Computed values

DFT-HSE06 run on Pb5SSe3Te (I4mm), (100) surface, 4.3 Å film finished: electron affinity = 3.1 eV
DFT-PBEsol run on orthorhombic In₂Ga₂AsSb₃ (Amm2) finished: energy of formation = -0.1 eV per atom
AM05 run on monoclinic Ca₄Cd₃AuZn₈ (Cm) (remark: doubtful: it includes the strain energy of another functional's geometry) finished: energy of mixing from CaAuZn2 and CaCdZn2 in the Cmcm structure = 5.277 meV/atom
TM run on orthorhombic Sc₂Co₂Si (Immm) finished: density of states within about 0.2 eV of the Fermi level = 0.892 states/eV per atom
DFT (LDA) run on GeS2 (P42/nmc), V substituting for Ge, 1 in 8 finished: net spin moment of the cell = 1 μB, largest spin moment on one atom = 0.829 μB
DFT-r2SCAN run on orthorhombic NiZn₆ (Cmcm), neutral Va(Zn) (next to 2 Ni and 7 Zn), in the nickel-rich limit, using a cell of 28 atoms finished: defect formation energy = 1.1 eV
HSE12s run on GdGa2 (P6/mmm), (11-20) surface, 6.3 Å film finished: work function = 4.3 eV
DFT-PBEsol run on tetragonal ZrCr₂Al₄ (1 0 1) (I4/mmm), 11.8 Å slab finished: work function = 4.5 eV
DFT-r2SCAN run on orthorhombic RbCa₂Cl₅ (Immm) finished: energy of formation = -2.6 eV per atom
DFT-HSE06 run on monoclinic Y₂VIr₂Rh (C2/m) (remark: doubtful: it includes the strain energy of another functional's geometry) finished: energy of formation = -1.0 eV per atom
SevenNet-l3i5 (machine-learned potential) run on MgPt2Zn2Ga2 (R-3m), neutral Mg-on-Ga antisite, 28-atom cell, from the pure elements finished: defect formation energy = -0.1 eV
DFT-r2SCAN run on tetragonal Sr₂CoTcO₆ (1 0 0) (I4/m), 5.5 Å slab (remark: not the ground state) finished: ionization potential = 4.1 eV
DFT-PBEsol run on triclinic Ge₆S₃SeTe₂ (P1), Sb(Te) (site 1 of 2), 1 out of 4 finished: lattice constant a = 3.900 Å, lattice constant b = 7.133 Å, lattice constant c = 10.32 Å, mean distance from the doped site to its 6 nearest neighbours = 2.833 Å, change in volume per atom = -1.724 %
DFT-HSE06 run on tetragonal BaAl₂Te₄ (1 0 1) (P4/nbm), 5.2 Å slab finished: calculated smallest direct gap = 2.892 eV
DFT-PBEsol run on tetragonal NaMgSb (P4/nmm), Si(Sb), 1 out of 16 finished: substitution energy = 1.9 eV
DFT-HSE06 run on orthorhombic Sc₅Se₄S (0 1 0) (Immm), 10.7 Å slab (remark: doubtful: it includes the strain energy of another functional's geometry) finished: surface energy = 0.4 J/m²
MACE-MPA-0 (machine-learned potential) run on galena (PbS) (Fm-3m), (110) surface, 10.4 Å film finished: surface energy = 0.4 J/m²
SevenNet-0+D3(BJ) (machine-learned potential) run on orthorhombic LuBiO₃ (Pnma) finished: bulk modulus = 130 GPa
DFT-r2SCAN run on tetragonal TaMnPt₂ (1 0 0) (I4/mmm), 3.9 Å slab (remark: doubtful: it includes the strain energy of another functional's geometry) finished: surface energy = 2.2 J/m²
DFT (LDA) run on UAg2Tl2Se4 (C2/m), (010) surface, 4.2 Å film finished: density of states within about 0.2 eV of the Fermi level = 1.159 states/eV per atom, spin polarisation near the Fermi level = 100 %, largest spin moment on one atom = 1.785 μB
DFT-HSE06 run on montroydite (mercuric oxide) (Pnma), Mn(Hg), 1 out of 16 (remark: doubtful: it includes the strain energy of another functional's geometry) finished: substitution energy = -2.0 eV
TASK run on orthorhombic LiH₂SeI (Pmma), neutral Hᵢ, calculated in a cell of 40 atoms finished: net spin moment of the cell = 1.001 μB, largest spin moment on one atom = 0.439 μB
DFT (LDA) run on orthorhombic Sc₄AsSb₃ (Cmmm), Bi(As), 1 out of 4 finished: density of states within about 0.4 eV of the Fermi level = 0.217 states/eV per atom
DFT-PBEsol run on Heusler Co2MnGa (Fm-3m), Pd substituting for Mn, 1 in 8 finished: density of states within about 0.4 eV of the Fermi level = 0.713 states/eV per atom, spin polarisation near the Fermi level = 42.86 %, largest spin moment on one atom = 2.698 μB